Calculated properties

Formula & Symmetry & Case & Method & Remark & Result \\
\hline
Cu & Fm-3m & step along [001] on the (110) surface, unreconstructed, one layer high & r²SCAN+rVV10 on rescaled PBEsol geometries & this method missed its lab check; not converged with the slab's thickness or the k-mesh; sensitive to numerical error, as the lowest step costs so little & step energy anisotropy β(this step)/β(step ∥ [1$\bar{1}$0]) 6.47 \\
cubic Ni & Fm$\bar{3}$m & [11$\bar{2}$]-oriented open step edge on the (111) face, unreconstructed, one layer high & RPBE on rescaled PBEsol geometries & the same calculation in r2SCAN+rVV10 missed its lab check & E$_{step}$/E$_{step}$(B) (energies per length, close-packed B step with a triangular microfacet) 1.21; formation energy per unit step length extrapolated to the non-interacting step limit from terrace widths between 4.9 and 12.2 Å 156.8 meV/Å \\